Calculated properties

ZrSiC2 in P3m1, -4.5% biaxial strain in the (0001) plane, other dimensions held
functional: PBE0
calculated band gap: 1.47 eV

diamond (carbon)
functional: HSE06@PBE
calculated band gap: 5.27 eV
lab value: band gap 5.5 eV (diamond, 300 K)

Zn2SeTe in P-4m2, (001) biaxial strain, ε = -2.4%
functional: GGA-PBE
calculated band gap: 0.87 eV
lab value: unstrained ZnSe0.5Te0.5 (alloy, F-43m): band gap 2.12 eV

InAl3As4 in P-43m
functional: GW (G₀W₀@PBE)
calculated band gap: 2.08 eV

rock-salt silver monochloride in Fm-3m
functional: GW (G₀W₀@PBE)
calculated band gap: 2.14 eV
lab value: band gap 3.25 eV (NaCl structure, indirect, at low temperature)

Be2C in Fm-3m, +1.6% uniaxial strain along [111], other dimensions held
functional: GW (G₀W₀@PBE)
calculated band gap: 1.91 eV

ZB indium monophosphide, -1% strain applied along the [111] axis
functional: LAK
calculated band gap: 1.33 eV
lab value: unstrained InP (sphalerite, F-43m): band gap 1.3 eV

low cristobalite (silicon(IV) oxide)
functional: GGA-PBEsol
calculated band gap: 5.55 eV
lab value: SiO2 (amorphous, fused silica): band gap 9.0 eV (298 K)